With GAM, we obtain for the (110) facet of CuInSn [F-43m, cubic] (slab thickness = 13.4 Å) a work function Φ of 4.1 eV. Calculations on Bi on the Se site (Bi_Se) (site 1 of 3) in Pt5S5Se3Te2 [P3m1, trigonal] (sublattice concentration 1/9) with HSE06+D3(BJ) yield a substitutional energy of 0.6 eV.